{"compound": "wurtzite zinc sulphide", "system": "starting prototype: wurtzite", "method": "DFT (PBE)", "relative energy E_rel vs. the R3m (form 1) polymorph [meV atom⁻¹]": 1.86}